Q: What does PET-OMat-S (machine-learned potential) give for ordered Mo0.5W0.5CrN (space group No. 99)?
A: The volume is 10.7 Å³/atom.

Task: estimate the SevenNet-l3i5 (machine-learned potential) result for Cs2CuInBr6 (space group No. 123) (remark: without LO-TO splitting).
Answer: top optical phonon 165 cm-1